DFT results

PBEsol predicts that L12 ScGa3 (space group Pm-3m) (r2SCAN structure) has a Sharvin conductance per unit area through the (001) plane of 0.831 ×10¹⁵ S/m², a Sharvin conductance per unit area through the (110) plane of 0.830 ×10¹⁵ S/m² and a Sharvin conductance per unit area through the (111) plane of 0.811 ×10¹⁵ S/m².
r2SCAN + a Boltzmann size-effect model predicts that hcp calcium metal (J ∥ [1̄21̄0] on (101̄1), single crystal, Fuchs-Sondheimer-type diffuse surfaces with p = 0) (remark: not checked against measurements) has a square-wire resistivity at 295 K and 5 nm linewidth of 44.8 uOhm cm, a square-wire resistivity at 295 K and 10 nm linewidth of 27.0 uOhm cm and a square-wire resistivity at 295 K and 20 nm linewidth of 17.9 uOhm cm.
r²SCAN predicts that the 17 O atoms (those within 4 Å of the defect) at an O vacancy holding one H (charge -1; as H on metal; the missing O was bonded to 2 In, 1 Ga and 1 Zn; nearest metals In at 1.3 Å, In at 2.1 Å, Ga at 2.3 Å, Zn at 2.7 Å and Ga at 3.4 Å) in a-InGaZnO₄ cooled at a rate of 3 × 10¹² K/s (remark: not checked against measurements; a learned potential made the glass; metals trap two of the electrons, and in HSE06 such forms are almost never as stable as charge +1; without the cell's charged background, about 0.2 eV higher per unit of positive charge) has an initial-state contribution to the mean oxygen 1s binding-energy shift from the same atoms in the absence of the defect of 0.09 eV.
r2SCAN+rVV10//rev-vdW-DF2 predicts that the surface reaction MoOF_ads → MoO_ads + F_ads on single-crystal Mo(111) (remark: this method puts whole depositions too far uphill) has a reaction energy at infinite separation of the adsorbed species of 0.40 eV.
PBE0-D3(BJ) gives gaseous MgH2 a Mg-H bond distance, center to ligand of 1.705 Å, a central Mg atomic charge from intrinsic atomic orbitals of 1.23 e and a QTAIM charge on the central Mg of 1.53 e.
r2SCAN+rVV10 gives a 4-layer stack of InSe in AbbA CaaC AbbA BaaB stacking (sites lettered from the bottom, anions in capitals) (remark: not checked against measurements) a binding energy per pair of adjacent layers of 14.86 meV/Å², a potential step (top vacuum minus bottom vacuum) of -0.4 mV and an out-of-plane polarization P_2D (positive upward) of -0.004 pC/m.
HSE06 ΔSCF on r2SCAN+rVV10 geometries gives a C atom (in CH4Cl2HfN; bonded to 3 H and N) of the adsorbed product of the step O-HfCl3* + MeNH2 → O-HfCl2(NHMe)* + HCl (earlier: HfCl4 binds at O-H and loses Cl as HCl) on low-cristobalite SiO₂ (101) facet terminated by single silanols at 4.9/nm² (surface concentration Γ = 0.61 nm⁻²) (remark: its lab check passed, but had no case like this; the product may have lower forms) a C 1s BE (vs. E_vac of the adsorbate-free surface, one-point calibration to experiment) of 291.12 eV.
HSE06-D3(BJ)//r2SCAN+rVV10 gives the reaction Ru(acac)2(CO)2 → Ru(acac)2(CO)* + CO (Ru(acac)2(CO)2 = bis(acetylacetonato)dicarbonylruthenium) on AlN(0001) slab in which three of every four top aluminum atoms carry NH₂ and the fourth carries NH₃ (in-plane cell area 1.00 nm²) (remark: r2SCAN+rVV10 missed its lab check on barriers; crowded by its periodic images; the polar slab has an unscreened field) an activation barrier relative to the adsorbed state of 1.85 eV.